{"compound": "RbLiNbF₆", "space_group": "P3̄1c, #163", "method": "r²SCAN", "electric field gradient Vzz at Rb [×10²¹ V/m²]": -4.20, "asymmetry parameter of the electric field gradient at Rb": 0.00, "magnitude of e²qQ/h at the Rb site [MHz]": 13.6, "highest-frequency Rb NQR line [MHz]": 6.79, "electric field gradient Vzz at Li [×10²¹ V/m²]": -0.014, "asymmetry parameter of the electric field gradient at Li": 0.00}
{"compound": "KNaCeCl₆", "space_group": "P3̄1c, #163", "method": "r²SCAN+rVV10", "heat of formation [eV/atom]": -2.3}
{"compound": "Ti₃Fe", "space_group": "Immm, #71", "method": "r²SCAN", "shear elastic modulus [GPa]": 66.1, "E [GPa]": 168, "Poisson ratio": 0.27, "ρ_calc [g/cm³]": 5.48, "incompressibility K [GPa]": 120, "universal anisotropy index A^U": 0.23}
{"compound": "Sr₃TiMoO₇", "space_group": "Imm2, #44", "method": "r²SCAN+U", "electric field gradient Vzz at Ti [×10²¹ V/m²]": 2.32, "asymmetry parameter of the electric field gradient at Ti": 0.75, "magnitude of e²qQ/h at the Ti site [MHz]": 13.9, "highest-frequency Ti NQR line [MHz]": 2.80, "electric field gradient Vzz at Mo [×10²¹ V/m²]": -4.24, "asymmetry parameter of the electric field gradient at Mo": 0.81}
{"compound": "Mo₂Fe₃Co", "space_group": "P6₃/mmc, #194", "method": "r²SCAN", "intensity reflection coefficient at 450 nm [%]": 62, "intensity reflection coefficient at 550 nm [%]": 61, "intensity reflection coefficient at 633 nm [%]": 61, "intensity reflection coefficient at 650 nm [%]": 61}
{"compound": "Ca₂Pd₃Ga₄Si", "space_group": "P4̄m2, #115", "method": "r²SCAN", "heat of formation [eV/atom]": -0.7}
{"compound": "LiPdRhF₆", "space_group": "P3̄1c, #163", "method": "r²SCAN", "Rh–F nearest-neighbor distance [angstrom]": 1.98, "Li–F nearest-neighbor distance [angstrom]": 2.00, "Pd–F nearest-neighbor distance [angstrom]": 2.18}
{"compound": "Ra2LuIrO6", "space_group": "Fm-3m", "method": "r²SCAN", "average spin moment per Ir atom including induced moments [μ_B]": 1.98}